DFT results

DFT-PBEsol predicts that Au₃Nb₄ (P6/mmm) (remark: without LO-TO splitting) has a highest phonon wavenumber at q = 0 (without LO–TO splitting) of 269 1/cm. PET-OMAD-S (machine-learned potential) gives TiHf₂Te₃H₆ (Cm) (remark: without LO-TO splitting) a highest phonon wavenumber at q = 0 (without LO–TO splitting) of 1383 1/cm. PET-OMat-S (machine-learned potential) gives Ca₂Rb₂PAs (P4mm) (remark: without LO-TO splitting) a highest phonon wavenumber at q = 0 (without LO–TO splitting) of 227 1/cm. DFT-HSE06 predicts that Al₂YLa (P4/mmm) (remark: without LO-TO splitting) has a highest phonon wavenumber at q = 0 (without LO–TO splitting) of 216 1/cm. DFT-r2SCAN gives GaLiNiBa (R3m) (remark: without LO-TO splitting) a highest phonon wavenumber at q = 0 (without LO–TO splitting) of 403 1/cm. DFT-PBEsol gives AgCu₃Nb₆ (Amm2) (under biaxial strain of -0.75% in the (010) plane) (remark: without LO-TO splitting) a highest phonon wavenumber at q = 0 (without LO–TO splitting) of 256 1/cm. MACE-MPA-0 (machine-learned potential) predicts that W₂TaHf₂N₅ (P3m1) (remark: without LO-TO splitting) has a highest phonon wavenumber at q = 0 (without LO–TO splitting) of 479 1/cm. PET-OMat-S (machine-learned potential) predicts that AgPtBa₆ (Amm2) (remark: without LO-TO splitting) has a highest phonon wavenumber at q = 0 (without LO–TO splitting) of 90 1/cm. DFT-r2SCAN gives Ca₄PCl₅ (C2/m) (remark: without LO-TO splitting) a highest phonon wavenumber at q = 0 (without LO–TO splitting) of 298 1/cm. DFT-r2SCAN predicts that NiLaSiN (P4/nmm) (remark: without LO-TO splitting) has a highest phonon wavenumber at q = 0 (without LO–TO splitting) of 739 1/cm. PET-MAD-S 1.6 (machine-learned potential) gives PtTa₅ (C2/m) (remark: without LO-TO splitting) a highest phonon wavenumber at q = 0 (without LO–TO splitting) of 175 1/cm. MACE-MPA-0 (machine-learned potential) predicts that NiCo₃Mo₂ (P-6m2) (remark: without LO-TO splitting) has a highest phonon wavenumber at q = 0 (without LO–TO splitting) of 222 1/cm. r2SCAN+D3(BJ) predicts that SiSe₂F₅ (C2/m) ([100]–[010] shear strain: +0.75%) (remark: without LO-TO splitting) has a highest phonon wavenumber at q = 0 (without LO–TO splitting) of 829 1/cm. DFT-r2SCAN predicts that Zn₃Hg₄Se₂Te₅ (R3m) (remark: without LO-TO splitting) has a highest phonon wavenumber at q = 0 (without LO–TO splitting) of 213 1/cm. MACE-MPA-0 (machine-learned potential) predicts that HgCd3S2Te2 (P3m1) (remark: without LO-TO splitting) has a highest phonon wavenumber at q = 0 (without LO–TO splitting) of 246 1/cm. AM05 gives Mg2CdZnO4 (I-42m) (remark: without LO-TO splitting) a highest phonon wavenumber at q = 0 (without LO–TO splitting) of 524 1/cm. DFT-HSE06 gives Heusler AlNi₂Ta ((001) plane strained biaxially by +1%, remaining dimensions unchanged) (remark: without LO-TO splitting) a highest phonon wavenumber at q = 0 (without LO–TO splitting) of 296 1/cm. PET-OMat-S (machine-learned potential) gives SnGa₂Cu₂ (P-3m1) (remark: without LO-TO splitting) a highest phonon wavenumber at q = 0 (without LO–TO splitting) of 167 1/cm. DFT-r2SCAN predicts that Ga₂MgSiP₄ (I-42m) (lattice parameters set to MgGa₂SiAs₄ values) (remark: without LO-TO splitting) has a highest phonon wavenumber at q = 0 (without LO–TO splitting) of 405 1/cm. DFT-PBEsol predicts that MnAgF6 (R-3) (remark: without LO-TO splitting) has a highest phonon wavenumber at q = 0 (without LO–TO splitting) of 578 1/cm. rVV10 gives NbTiSe₄ (P2/m) ((001) plane strained biaxially by +2%, remaining dimensions unchanged) (remark: without LO-TO splitting) a highest phonon wavenumber at q = 0 (without LO–TO splitting) of 276 1/cm. PET-MAD-S 1.6+D3(BJ) (machine-learned potential) gives SrGa2H6 (R3m) (on the lattice of RaGa2H6) (remark: without LO-TO splitting) a highest phonon wavenumber at q = 0 (without LO–TO splitting) of 1804 1/cm. rev-vdW-DF2 gives LaPtGe₂Sn (I4mm) (remark: without LO-TO splitting) a highest phonon wavenumber at q = 0 (without LO–TO splitting) of 217 1/cm. r2SCAN+D3(BJ) gives ZrTiSe2Te2 (P3m1) (+1% uniaxial strain along [11-20]) (remark: without LO-TO splitting) a highest phonon wavenumber at q = 0 (without LO–TO splitting) of 280 1/cm.